DFT results

| crystal | space group | system | functional | remark | surface energy [J m-2] |
|---|---|---|---|---|---|
| ordered Hf0.75Zr0.25C | Pm-3m, no. 221 | (311) slab | DFT (r2SCAN) | - | 3.27 |
| ordered W0.5Mo0.5O3 | R3m, no. 160 | (11-23) slab | DFT (r2SCAN) | may be polar | 1.04 |
| N3ScTi5 | Pmn2_1, no. 31 | (311) slab | DFT (r2SCAN) | - | 2.24 |
| Bi3NaO8 | C2/m, no. 12 | (201) slab | r2SCAN+rVV10 | - | 0.78 |
| wolframite-type magnesium molybdate | - | (111) slab | r2SCAN+rVV10 | - | 0.95 |
| Al2Hg3Li2Mg2S9 | P1, no. 1 | (100) slab | r2SCAN+rVV10 | - | 0.64 |
| H2InLaRu | P6_3/mmc, no. 194 | (10-12) slab | DFT (r2SCAN) | - | 0.96 |
| AlLi2Pd | F-43m, no. 216 | (331) slab | DFT (r2SCAN) | - | 0.97 |
| HfZr2 | P6/mmm | (21-31) surface | DFT (r2SCAN) | - | 2.09 |
| Al2B4C4Ta3Ti5 | P6_3/mmc, no. 194 | (0001) slab | DFT (r2SCAN) | - | 2.48 |
| zinc tin nitride | P-4m2, no. 115 | (201) slab | DFT (r2SCAN) | may be polar | 1.95 |
| Pb2MgZn7Sn2O8 | P1 | (001) surface | r2SCAN+rVV10 | - | 0.36 |
| LaSbTe | P4/nmm, no. 129 | (001) slab | r2SCAN+D4 | - | 0.42 |
| Ta7N9 | P321 | (10-11) surface | DFT (r2SCAN) | - | 2.11 |
| GaI4Tl | P2_1/c, no. 14 | (012) slab | r2SCAN+rVV10 | - | 0.14 |
| ThOs2P2 | P4/nmm | (111) surface | DFT (r2SCAN) | - | 1.62 |